DFT results

AsLiRa (P6_3/mmc) / r²SCAN+rVV10 / V/N: 29.0 Å3/atom